Simulation summary

SiO₂(101) surface (α-cristobalite) bearing 4.9 OH/nm² as single silanols, reaction O-Mn(iPr-amd)* + H2O → O-Mn(OH)* + HiPr-amd (co-reactant's ligand exchange; following O-H* + Mn(iPr-amd)2 → O-Mn(iPr-amd)* + HiPr-amd; the grafted Mn is bonded to one O and one OH of the surface; iPr-amd = N,N'-diisopropylacetamidinato), in-plane supercell area 1.63 nm² / ωB97M-V//r2SCAN+rVV10 (remark: r2SCAN+rVV10 missed its lab check on barriers; a higher saddle may lie on the way; a lower path may exist; the saddle may be that of another motion) / activation barrier from the adsorbed state 0.53 eV / apparent barrier referenced to separated reactants -0.23 eV / reverse barrier from the adsorbed products 0.82 eV / overall barrier height, largest energy difference between any state and a later, higher one, counting desorption 1.72 eV